Computed values

| crystal | symmetry | case | functional | remark | result |
|---|---|---|---|---|---|
| SrSnO3 | R-3 | - | HSE06 | - | magnetization M 0.00 μB/atom |
| NaMgSbO$_{4}$ | Imma, no. 74 | - | r2SCAN | - | heat of formation -2.08 eV atom⁻¹ |
| RuSn$_{2}$ | I4/mcm, no. 140 | - | r2SCAN | - | magnetization M 0.00 μB/atom |
| KLuF4 | Cmcm | - | r2SCAN | - | heat of formation -3.91 eV atom⁻¹ |
| CsCo2Sb2 | I4/mmm | - | r2SCAN | - | atomic volume 27.5 A^3/atom |
| Pb2PoTe | R-3m | - | r2SCAN+rVV10 | - | ρ$_{calc}$ 8.86 g cm⁻³; formation energy ΔE$_{cp}$ relative to the most competing phases 3 meV/atom; atomisation energy per atom 3.20 eV atom⁻¹ |
| Y2C3O9 | Cm | - | a learned potential, on a structure that the potential relaxed and DFT didn't | - | MLIP-relaxed volume (no DFT relaxation) 11.50 A^3/atom; ΔE$_{f}$ with both energy and relaxation from an ML potential instead of DFT -2.484 eV atom⁻¹; MLIP energy above competing phases (MLIP-relaxed structure, no DFT relaxation) 44 meV/atom |
| Li$_{2}$ZnTiO$_{4}$ | I$\bar{4}$, no. 82 | - | r2SCAN, for one domain at 0 K | - | absolute value of the piezoelectric charge constant d$_{33}$ along the c axis 0.0 pC/N |
| CsGa$_{3}$ | I$\bar{4}$m2, no. 119 | - | r2SCAN with independent particles and r2SCAN's gap, where absorption reaches 1 per μm | by direct transitions alone, 0.24 eV above the indirect gap | absorption onset (α = 1 μm⁻¹) 0.55 eV |
| Li$_{3}$Al$_{2}$ | R$\bar{3}$m, no. 166 | - | rev-vdW-DF2 | - | magnetization M 0.00 μB/atom |
| delafossite copper scandium oxide | R$\bar{3}$m, no. 166 | temperature: 300 | Boltzmann equation in PET-MAD (on a structure that the potential relaxed and DFT didn't) | - | average phonon thermal conductivity at 300 K from Boltzmann transport with an ML potential 25.40 W/m·K; lattice thermal conductivity (LTC) along the highest-LTC direction, MLFF-based BTE, 300 K 36.90 W/m·K; smallest principal value of the MLIP-based BTE lattice thermal conductivity tensor at 300 K 19.6 W/m·K; κ$_{L}$,max/κ$_{L}$,min at 300 K (MLIP, BTE) 1.88; isotopically pure mean κ$_{L}$ at 300 K (MLIP, BTE) 26.00 W/m·K; mode-averaged relative phonon linewidth ⟨Γ/ω⟩ (MLFF + BTE, 300 K) 1.4 % |
| RaPt$_{2}$O$_{4}$ | I4$_{1}$/a, no. 88 | - | r2SCAN | - | ρ$_{calc}$ 10.32 g cm⁻³; formation energy ΔE$_{cp}$ relative to the most competing phases 2 meV/atom; atomisation energy per atom 4.79 eV atom⁻¹; density of states at the Fermi level 0.17 per eV per atom |
| IrSn | P-62m | - | r2SCAN | - | ρ$_{el}$-ph (T = 300 K, lowest-resistivity direction) 2.01 μΩ·cm; resistivity anisotropy ρ$_{max}$/ρ$_{min}$ 23.70; electrical resistivity due to phonon scattering at 77 K, calculated with Ziman's formula and the r2SCAN functional 1.06 μΩ·cm; temperature coefficient of resistivity (TCR) due to electron-phonon scattering at 300 K, calculated with r2SCAN 0.35 % per K; τ$_{Drude}$ (300 K, r2SCAN) 28.2 fs; ħω_p (r²SCAN) 5.59 eV |
| CsRb$_{2}$K$_{2}$F$_{5}$ | Immm, no. 71 | - | r2SCAN+rVV10 | - | heat of formation -2.91 eV atom⁻¹ |
| PbY$_{2}$Br$_{4}$Cl$_{4}$ | C2/m, no. 12 | - | r2SCAN+rVV10 | - | total (electronic + ionic) dielectric constant 8.8 |
| MgBeF4 | Cmcm | - | r2SCAN | - | heat of formation -3.63 eV atom⁻¹ |
| SbAsF$_{6}$ | Pm, no. 6 | - | r2SCAN | - | atomic volume 16.7 A^3/atom |
| KSr$_{2}$Cu | P$\bar{3}$m1, no. 164 | - | PBEsol | - | ρ$_{calc}$ 2.60 g cm⁻³; density of states at the Fermi level 0.84 per eV per atom |
| mercurous molybdate | Pnna, no. 52 | NM calculation | r2SCAN+rVV10 | - | calculated E$_{g}$ 2.67 eV |
| Hg$_{2}$WTe$_{2}$O$_{8}$ | P$\bar{1}$, no. 2 | - | HSE06 | - | heat of formation -1.14 eV atom⁻¹ |
| Mo$_{7}$Mn | Im$\bar{3}$m, no. 229 | - | a learned potential | - | relative energy ΔE of the most stable other search candidate vs. this crystal (both optimised with a machine-learned potential alone) -16 meV/atom |
| Dy3CuSnSe7 | P63 | - | r2SCAN | 4f moments left out | magnetization M 0.00 μB/atom |
| BaPbTi$_{2}$O$_{6}$ | I4mm, no. 107 | wavelength: 1550 | crystal optics for second-harmonic generation (r2SCAN's bands, shifted to HSE06's gap) | - | walk-off angle along the optimal phase-matching direction at 1550 nm 2.6 degrees; refractive-index anisotropy at 1550 nm 0.097; shortest phase-matching SHG output wavelength 434 nm |
| Li$_{4}$ZnO$_{3}$ | I$\bar{4}$m2, no. 119 | - | DD-RSH-CAM with spin-orbit coupling | - | calculated E$_{g}$ 6.94 eV |